- sapphire (Al2O3), Li substituting for Al (LiAl), overall spin moment 1 μB when the defect charge is -1, 0 μB when it is -2: HISS + one-dimensional multiphonon theory with HSE06 coupling (remark: the carrier changes its orbital on the way; from an extrapolated curve; near or past the s-wave limit, so it only shows fast capture; such values missed their lab check badly, and real capture can be far faster) direct multiphonon capture cross-section at 300 K (hole capture at charge -2) 1.8e-13 cm²
- 4H-SiC, vacancy on the Si sublattice next to As substituting for Si (VSi–AsSi), hexagonal and quasi-cubic Si sites, net spin 2 μB at charge +1 and 3 μB at charge 0, metastable configuration at charge +1: HISS + one-dimensional multiphonon theory with HSE06 coupling (remark: the same atoms are lower as another defect; may be a broken-symmetry spin state; the spin is unsure; such values missed their lab check badly, and real capture can be far faster) direct multiphonon capture cross-section at 300 K (hole capture at charge 0) 2.4e-18 cm²